Simulation summary

* Ga3AlP2Sb2 [Pmm2]: PET-OMAD-S (machine-learned potential) shear modulus (Hill average) 34.12 GPa, Young's modulus (Hill average) 86.54 GPa
* In5GaN4As2 [P31m]: SevenNet-0 (machine-learned potential) shear modulus (Hill average) 23.61 GPa, Young's modulus (Hill average) 64.52 GPa, elastic constant C11 110.3 GPa, elastic constant C12 66.91 GPa, elastic constant C13 58.90 GPa, elastic constant C33 135.7 GPa
* ZrHf3O8 [Cmmm]: DFT (PBEsol) shear modulus (Hill average) 100.9 GPa, Young's modulus (Hill average) 262.3 GPa, Poisson's ratio (Hill average) 0.300, longitudinal speed of sound in a polycrystal 6.514 km/s, transverse speed of sound in a polycrystal 3.480 km/s
* In3GaAs2Sb2 [P-4m2]: MACE-MPA-0+D3(BJ) (machine-learned potential) shear modulus (Hill average) 20.40 GPa, Young's modulus (Hill average) 54.18 GPa, elastic constant C11 86.24 GPa, elastic constant C12 24.95 GPa, elastic constant C13 45.29 GPa, elastic constant C33 68.39 GPa
* ZrTiVSi3 [Amm2]: PET-OMat-S (machine-learned potential) shear modulus (Hill average) 66.20 GPa, Young's modulus (Hill average) 169.8 GPa, Poisson's ratio (Hill average) 0.283, longitudinal speed of sound in a polycrystal 6.703 km/s, transverse speed of sound in a polycrystal 3.689 km/s, elastic Debye temperature 489.9 K
* Mo4GaCP2 [P-3m1]: SevenNet-0 (machine-learned potential) shear modulus (Hill average) 51.77 GPa, Young's modulus (Hill average) 144.8 GPa, elastic constant C11 286.2 GPa, elastic constant C12 204.1 GPa, elastic constant C13 207.5 GPa, elastic constant C33 351.5 GPa
* Fe3In2 [R-3m]: PET-OMat-S (machine-learned potential) shear modulus (Hill average) 34.27 GPa, Young's modulus (Hill average) 90.69 GPa, elastic constant C11 154.4 GPa, elastic constant C12 85.39 GPa, elastic constant C13 39.48 GPa, elastic constant C33 140.9 GPa
* Ti2GeO6 [C2]: MACE-MPA-0 (machine-learned potential) shear modulus (Hill average) 17.04 GPa, Young's modulus (Hill average) 39.52 GPa, Poisson's ratio (Hill average) 0.160, longitudinal speed of sound in a polycrystal 3.960 km/s, transverse speed of sound in a polycrystal 2.520 km/s, elastic Debye temperature 313.7 K